DFT results

Crystal  System  Method  Remark  Result
OH-terminated amorphous TiO₂ (4.1 OH nm⁻²)  TiCl4 adsorbed on a full inhibitor layer of aniline (bound by aniline + OH* → C6H6N* + H2O; 2.7 per nm²), 1.46 nm² supercell  transition-state theory on rev-vdW-DF2//r2SCAN+rVV10  not checked against measurements; one patch of a glass that a learned potential made; with estimated vibrations  Ea(molecular desorption, 250 °C) in the Arrhenius rate law 1.53 eV; common logarithm of k_des in s⁻¹ for the molecularly adsorbed species leaving intact at 150 °C -1.9; common logarithm of k_des in s⁻¹ for the molecularly adsorbed species leaving intact at 250 °C 1.6; common logarithm of k_des in s⁻¹ for the molecularly adsorbed species leaving intact at 350 °C 4.0
OH-terminated amorphous SiO₂ (4.1 OH nm⁻²)  triethylaluminium adsorbed, 1.45 nm² supercell  transition-state theory on r2SCAN+rVV10  not checked against measurements; one patch of a glass that a learned potential made; the slab has a lower form  Ea(molecular desorption, 250 °C) in the Arrhenius rate law 1.16 eV; log10 of the frequency factor for molecular desorption in s⁻¹ at 250 °C 19.8; common logarithm of k_des in s⁻¹ for the molecularly adsorbed species leaving intact at 150 °C 6.0; common logarithm of k_des in s⁻¹ for the molecularly adsorbed species leaving intact at 250 °C 8.6; common logarithm of k_des in s⁻¹ for the molecularly adsorbed species leaving intact at 350 °C 10.4; common logarithm of k_des in s⁻¹ for the molecularly adsorbed species leaving intact at 450 °C 11.7
a-Si₃N₄ with 4.3 NH₂/nm² and 4.3 NH/nm²  bis(ethylcyclopentadienyl)ruthenium adsorbed on a full inhibitor layer of CF3COOH (bound by CF3COOH + NH2* → C2O2F3* + NH3; 3.4 per nm²), less one molecule per cell,, 1.16 nm² supercell  transition-state theory on rev-vdW-DF2//r2SCAN+rVV10  not checked against measurements; one patch of a glass that a learned potential made; the slab has a lower form; with estimated vibrations  Ea(molecular desorption, 250 °C) in the Arrhenius rate law 0.63 eV; common logarithm of k_des in s⁻¹ for the molecularly adsorbed species leaving intact at 150 °C 10.7; common logarithm of k_des in s⁻¹ for the molecularly adsorbed species leaving intact at 250 °C 12.2
amorphous HfO2 with 6.7 OH per nm²  tetrakis(dimethylamido)hafnium adsorbed on a full inhibitor layer of butanethiol (bound by BuSH + OH* → C4H9S* + H2O; 3.3 per nm²), 1.19 nm² cell  transition-state theory on r2SCAN+rVV10  not checked against measurements; one patch of a glass that a learned potential made; with estimated vibrations  Ea(molecular desorption, 250 °C) in the Arrhenius rate law 0.74 eV; log10 of the frequency factor for molecular desorption in s⁻¹ at 250 °C 19.1; common logarithm of k_des in s⁻¹ for the molecularly adsorbed species leaving intact at 150 °C 10.2; common logarithm of k_des in s⁻¹ for the molecularly adsorbed species leaving intact at 250 °C 12.0; common logarithm of k_des in s⁻¹ for the molecularly adsorbed species leaving intact at 350 °C 13.1
clean W(110) surface  tetrakis(dimethylamido)hafnium adsorbed on a full inhibitor layer of butanethiol (bound by BuSH → C4H9* + S* + ½ H2; 2.7 per nm²), 1.48 nm² supercell  transition-state theory on optB88-vdW//r2SCAN+rVV10  not checked against measurements; with estimated vibrations  Ea(molecular desorption, 250 °C) in the Arrhenius rate law 0.98 eV; common logarithm of k_des in s⁻¹ for the molecularly adsorbed species leaving intact at 150 °C 7.3; common logarithm of k_des in s⁻¹ for the molecularly adsorbed species leaving intact at 250 °C 9.6; common logarithm of k_des in s⁻¹ for the molecularly adsorbed species leaving intact at 350 °C 11.1
clean TiSi₂(001) with the C54 structure  MoO2Cl2 adsorbed on a full inhibitor layer of acetylacetone (enol) (bound by Hacac → C5H7O2* + H*; 2.6 per nm²), 1.57 nm² supercell  transition-state theory on rev-vdW-DF2//r2SCAN+rVV10  not checked against measurements; the adsorbed precursor is ionized, so this holds only at about one per cell; the slab has a lower form; with estimated vibrations  Ea(molecular desorption, 400 °C) in the Arrhenius rate law 0.73 eV; common logarithm of k_des in s⁻¹ for the molecularly adsorbed species leaving intact at 250 °C 9.3; common logarithm of k_des in s⁻¹ for the molecularly adsorbed species leaving intact at 400 °C 10.9; common logarithm of k_des in s⁻¹ for the molecularly adsorbed species leaving intact at 550 °C 11.9
clean Ru(0001) surface  trichloro(cyclopentadienyl)hafnium adsorbed on a full inhibitor layer of aniline (bound by aniline → C6H6N* + ½ H2; 1.9 per nm²), 1.57 nm² supercell  transition-state theory on optB88-vdW//r2SCAN+rVV10  not checked against measurements; with estimated vibrations  Ea(molecular desorption, 250 °C) in the Arrhenius rate law 2.13 eV; common logarithm of k_des in s⁻¹ for the molecularly adsorbed species leaving intact at 150 °C -6.2; common logarithm of k_des in s⁻¹ for the molecularly adsorbed species leaving intact at 250 °C -1.4; common logarithm of k_des in s⁻¹ for the molecularly adsorbed species leaving intact at 350 °C 1.9
OH-terminated amorphous Al₂O₃ (7.2 OH nm⁻²)  trimethylaluminium adsorbed, 1.11 nm² supercell  transition-state theory on r2SCAN+rVV10  not checked against measurements; includes a surface proton's move; one patch of a glass that a learned potential made; the slab has a lower form  Ea(molecular desorption, 250 °C) in the Arrhenius rate law 1.76 eV; log10 of the frequency factor for molecular desorption in s⁻¹ at 250 °C 18.7; common logarithm of k_des in s⁻¹ for the molecularly adsorbed species leaving intact at 150 °C -2.3; common logarithm of k_des in s⁻¹ for the molecularly adsorbed species leaving intact at 250 °C 1.7; common logarithm of k_des in s⁻¹ for the molecularly adsorbed species leaving intact at 350 °C 4.4; common logarithm of k_des in s⁻¹ for the molecularly adsorbed species leaving intact at 450 °C 6.4
bare (100) face of TiN  bis(ethylcyclopentadienyl)ruthenium adsorbed on a full inhibitor layer of pyrrole (bound by pyrrole → C4H4N* + ½ H2; 3.9 per nm²), less one molecule per cell,, 1.78 nm² supercell  transition-state theory on optB88-vdW//r2SCAN+rVV10  not checked against measurements; the adsorbed precursor has a lower state, perhaps behind a barrier; the inhibitors move aside, over an unknown barrier; with estimated vibrations  Ea(molecular desorption, 250 °C) in the Arrhenius rate law 1.21 eV; common logarithm of k_des in s⁻¹ for the molecularly adsorbed species leaving intact at 150 °C 3.8; common logarithm of k_des in s⁻¹ for the molecularly adsorbed species leaving intact at 250 °C 6.6; common logarithm of k_des in s⁻¹ for the molecularly adsorbed species leaving intact at 350 °C 8.4
clean Cu(111) surface  tetraisopropoxohafnium adsorbed, 1.48 nm² supercell  transition-state theory on r2SCAN+rVV10  -  Ea(molecular desorption, 250 °C) in the Arrhenius rate law 1.96 eV; log10 of the frequency factor for molecular desorption in s⁻¹ at 250 °C 19.8; common logarithm of k_des in s⁻¹ for the molecularly adsorbed species leaving intact at 150 °C -3.6; common logarithm of k_des in s⁻¹ for the molecularly adsorbed species leaving intact at 250 °C 0.9; common logarithm of k_des in s⁻¹ for the molecularly adsorbed species leaving intact at 350 °C 3.9; common logarithm of k_des in s⁻¹ for the molecularly adsorbed species leaving intact at 450 °C 6.1
Si(100)-(2×1), with one NH2 and one H on each dimer, and every NH2 on the same side of the row  butanethiol adsorbed, 1.18 nm² cell  transition-state theory on HSE06-D3(BJ)//r2SCAN+rVV10  not checked against measurements  Ea(molecular desorption, 250 °C) in the Arrhenius rate law 0.50 eV; common logarithm of k_des in s⁻¹ for the molecularly adsorbed species leaving intact at 150 °C 10.5; common logarithm of k_des in s⁻¹ for the molecularly adsorbed species leaving intact at 250 °C 11.7; common logarithm of k_des in s⁻¹ for the molecularly adsorbed species leaving intact at 350 °C 12.4; common logarithm of k_des in s⁻¹ for the molecularly adsorbed species leaving intact at 450 °C 13.0
monoclinic ZrO₂(1̄11), hydroxylated (4.5 bridging OH per nm²)  MoOF4 adsorbed, 1.33 nm² supercell  transition-state theory on optB88-vdW//r2SCAN+rVV10  not checked against measurements; includes a rearrangement of the surface  Ea(molecular desorption, 250 °C) in the Arrhenius rate law 2.62 eV; common logarithm of k_des in s⁻¹ for the molecularly adsorbed species leaving intact at 150 °C -12.9; common logarithm of k_des in s⁻¹ for the molecularly adsorbed species leaving intact at 250 °C -6.9; common logarithm of k_des in s⁻¹ for the molecularly adsorbed species leaving intact at 350 °C -2.9; common logarithm of k_des in s⁻¹ for the molecularly adsorbed species leaving intact at 450 °C 0.0
amorphous WO3 with 4.1 OH per nm² (a model of tungsten's native oxide)  RuO4 adsorbed, 1.46 nm² cell  transition-state theory on r2SCAN+rVV10  not checked against measurements; one patch of a glass that a learned potential made  Ea(molecular desorption, 250 °C) in the Arrhenius rate law 0.57 eV; log10 of the frequency factor for molecular desorption in s⁻¹ at 250 °C 15.7; common logarithm of k_des in s⁻¹ for the molecularly adsorbed species leaving intact at 150 °C 8.8; common logarithm of k_des in s⁻¹ for the molecularly adsorbed species leaving intact at 250 °C 10.1; common logarithm of k_des in s⁻¹ for the molecularly adsorbed species leaving intact at 350 °C 11.0; common logarithm of k_des in s⁻¹ for the molecularly adsorbed species leaving intact at 450 °C 11.6
AlN(0001) fully covered by NH₂ and NH₃ in a 3:1 ratio, one per top Al site  Hf(NO3)4 adsorbed, 1.00 nm² supercell  transition-state theory on r2SCAN+rVV10  not checked against measurements; the adsorbed molecule has a nearly broken bond; the polar slab has an unscreened field  Ea(molecular desorption, 250 °C) in the Arrhenius rate law 0.76 eV; log10 of the frequency factor for molecular desorption in s⁻¹ at 250 °C 19.8; common logarithm of k_des in s⁻¹ for the molecularly adsorbed species leaving intact at 150 °C 10.7; common logarithm of k_des in s⁻¹ for the molecularly adsorbed species leaving intact at 250 °C 12.5
Cu2O(100) with 5.6 bridging OH per nm² (a model of copper's native oxide)  dicarbonyl(cyclopentadienyl)cobalt adsorbed, 1.43 nm² cell  transition-state theory on r2SCAN+rVV10  not checked against measurements  Ea(molecular desorption, 250 °C) in the Arrhenius rate law 0.69 eV; log10 of the frequency factor for molecular desorption in s⁻¹ at 250 °C 17.2; common logarithm of k_des in s⁻¹ for the molecularly adsorbed species leaving intact at 150 °C 8.9; common logarithm of k_des in s⁻¹ for the molecularly adsorbed species leaving intact at 250 °C 10.5; common logarithm of k_des in s⁻¹ for the molecularly adsorbed species leaving intact at 350 °C 11.6; common logarithm of k_des in s⁻¹ for the molecularly adsorbed species leaving intact at 450 °C 12.3
amorphous Si2N2O with 1.7 NH2, 3.4 OH and 3.4 NH per nm²  HfCl4 adsorbed on a full inhibitor layer of (dimethylamino)trimethylsilane (bound by SiMe3(NMe2) + H* → SiC3H9* + C2H7N; 2.5 per nm²), less one molecule per cell,, 1.18 nm² cell  transition-state theory on optB88-vdW//r2SCAN+rVV10  not checked against measurements; one patch of a glass that a learned potential made; the slab has a lower form; with estimated vibrations  Ea(molecular desorption, 250 °C) in the Arrhenius rate law 1.05 eV; common logarithm of k_des in s⁻¹ for the molecularly adsorbed species leaving intact at 150 °C 5.9; common logarithm of k_des in s⁻¹ for the molecularly adsorbed species leaving intact at 250 °C 8.3; common logarithm of k_des in s⁻¹ for the molecularly adsorbed species leaving intact at 350 °C 9.9
clean Pt(111) surface  (1-ethyl-1,4-cyclohexadiene)(ethylbenzene)ruthenium adsorbed, 1.07 nm² supercell  transition-state theory on rev-vdW-DF2//r2SCAN+rVV10  this method missed its lab check on desorption; crowded by its periodic images; its electronic state is in doubt; the adsorbed molecule has a nearly broken bond  Ea(molecular desorption, 250 °C) in the Arrhenius rate law 2.89 eV; common logarithm of k_des in s⁻¹ for the molecularly adsorbed species leaving intact at 150 °C -14.1; common logarithm of k_des in s⁻¹ for the molecularly adsorbed species leaving intact at 250 °C -7.5; common logarithm of k_des in s⁻¹ for the molecularly adsorbed species leaving intact at 350 °C -3.0; common logarithm of k_des in s⁻¹ for the molecularly adsorbed species leaving intact at 450 °C 0.2